Computed values

compound  system  method  ΔE_RPA (rutile − this phase) [meV per atom]  absolute RPA energy difference from the rutile structure [meV per atom]
fluorite ZrO2  type: rutile  the RPA on a second structure type (on r2SCAN's orbitals)  25  25